DFT results

crystal & symmetry & theory & lowest optical phonon at the zone centre (negative if imaginary) [cm⁻¹] \\
\hline
ScMnGe & P4/nmm & SevenNet-l3i5 (machine-learned potential) & 86.50 \\